| compound | system | theory | remark | result |
|---|---|---|---|---|
| bare (110)-oriented tungsten surface | Cl atom (bonded to 3 W of the surface; one of 3 alike) of reacted Si(nPr)Cl3 (split into C3H7Si (on W) and 3 × Cl (on W)), coverage 0.88 per nm² | r²SCAN ΔSCF on r²SCAN+rVV10 geometries | not checked against measurements; other products may be lower | core-level Cl 2p3/2 binding-energy shift (relative to Cl bonded to Si in gaseous Si(nPr)Cl3, after adding the adsorbate-free surface's work function) -1.61 eV; initial-state part of the Cl 2p3/2 shift (relative to Cl bonded to Si in gaseous Si(nPr)Cl3, after adding the adsorbate-free surface's work function) 1.61 eV; final-state (screening) part of the Cl 2p3/2 shift (relative to Cl bonded to Si in gaseous Si(nPr)Cl3, after adding the adsorbate-free surface's work function) -3.22 eV |
| amorphous InGaZnO4 | O vacancy (charge +1; the missing O was bonded to 2 In and 1 Ga; nearest metals In at 1.7 Å, Ga at 1.9 Å, In at 2.3 Å, Ga at 3.7 Å and Ga at 3.7 Å) | LAK on r²SCAN geometries | not checked against measurements; a learned potential made the glass; this form is never the stable one in HSE06 | standard deviation of the whole ESR pattern from In, Ga and H hyperfine splittings 102.5 mT; standard deviation of the whole ESR pattern from In, Ga and H hyperfine splittings (without the nucleus that adds most) 33.0 mT; participation ratio of the spin (as a share of a cell of about 170 atoms) 0.066 |
| the gas-phase dissociation InCl2I⁺ → InClI⁺ + Cl | - | ωB97M-V//ωB97X-D3(BJ) | not checked against measurements | dissociation energy at 0 K 1.71 eV |
| SiCH2CHCH2 adsorbed on the Si-terminated CoSi2(111) surface | - | rev-vdW-DF2 | this method missed its lab check | formation energy (against CH4(g), SiH4(g) and H2(g)) 2.02 eV |